Computed values

With r2SCAN+rVV10, we obtain for OsHo4Ge (Pnma) (remark: 4f moments left out) a magnetic moment of 0.00 μB/atom.
Calculations on phosphorus at an interstitial site in La8Ge5Bi (I-4) with r2SCAN meta-GGA yield a binding energy of one added P atom of 0.96 eV, a volume that one added P atom takes up of 34.2 Å³ and a change of the cell's net moment with one P atom added of 0.98 μB.